Computed values

r2SCAN+rVV10 predicts that monoclinic C<sub>6</sub>H<sub>16</sub>Cu<sub>2</sub>F<sub>4</sub>N<sub>2</sub>O<sub>6</sub>P<sub>2</sub> in P2<sub>1</sub>/c has a mean Bader basin volume (F) of 15.6 Å³.

DFT (r2SCAN) gives orthorhombic CuScSnTeSe<sub>2</sub> in Cmcm a mean Bader basin volume (Cu) of 13.8 Å³, a mean Bader basin volume (Sc) of 11.3 Å³, a mean Bader basin volume (Sn) of 23.9 Å³, a mean Bader basin volume (Te) of 34.7 Å³ and a mean Bader basin volume (Se) of 30.4 Å³.